Calculated properties

Q: What does DFT (PBEsol) give for Ni2CdZnSe4 (I-42m)?
A: The DOS near E_F (about ±0.2 eV) is 0.695 states/eV per atom.

Q: What does DFT (PBEsol) give for Au₃Ta₅ (P4/mmm) (remark: without LO-TO splitting)?
A: The highest Γ-point phonon frequency is 186 cm^-1.

Q: What does DFT (r2SCAN) give for Y6Ru4ZnCd (P4/mmm) (at 1 GPa)?
A: The DOS near E_F (about ±0.4 eV) is 0.596 states/eV per atom.

Q: What does hybrid DFT (HSE06) give for BiGaIr₂Nb₂ (I4̄2d) (using the Nb₂Co₂GaBi cell parameters)?
A: The elastic constant C33 is 455.4 GPa, the elastic constant C44 is 102.5 GPa, the VRH Poisson's ratio is 0.375, the speed of sound (longitudinal, polycrystalline) is 5.778 km/s, the polycrystalline shear wave velocity is 2.586 km/s and the elastic Debye temperature θ_D is 340.2 K.

Q: What does PET-OMat-S (machine-learned potential) give for Ga₂Co₅Mn (I4/mmm)?
A: The G_VRH is 73.13 GPa, the VRH Young's modulus is 190.5 GPa, the elastic constant C11 is 291.4 GPa, the elastic constant C12 is 47.34 GPa, the elastic constant C13 is 139.9 GPa and the elastic constant C33 is 210.1 GPa.

Q: What does hybrid DFT (HSE06) give for PtPd₇Zr₄Mg₄ (Cm)?
A: The DOS near E_F (about ±0.4 eV) is 0.504 states/eV per atom.

Q: What does DFT (PBEsol) give for MgVBr6 (R-3) (+1.5% biaxial strain in the (0001) plane)?
A: The atomic volume is 26 Å³/atom.

Task: estimate the DFT (PBEsol) result for W₅V₃ (Im3̄m) (uniaxially strained by -2.4% along [111]).
Answer: calculated bandgap 0.0 eV